compound & space group & case & theory & mean density of states in a window of roughly ±0.2 eV centred on E$_{F}$ [states/eV per atom] & electron spin polarization in an energy window around E$_{F}$ [%] & maximum site-projected spin moment [Bohr magnetons] \\
\hline
Al$_{4}$Co$_{5}$Fe & No. 123 & P = 10 GPa & r2SCAN & 0.249 & 50.93 & 2.959 \\